{"compound": "Al2O3 (amorphous, 7.2 surface OH per nm²)", "system": "surface Al atom (bonded to 5 O, and to N of the adsorbate; 1.9 Å below the adsorbate-free surface's top heavy atom) beside reacted Al(NMe2)3 (turned into C6H19AlN3 (with H from the slab, on Al and O)), adsorption density 0.90 nm⁻²", "method": "r²SCAN+rVV10", "remark": "one small patch, and a learned potential made the glass; the surface is metastable, as it has a lower form; other products may be lower", "shortest bond length Al-O [Å]": 1.83, "longest bond length Al-O [Å]": 2.12, "bond length Al-N (to the adsorbate) [Å]": 2.10}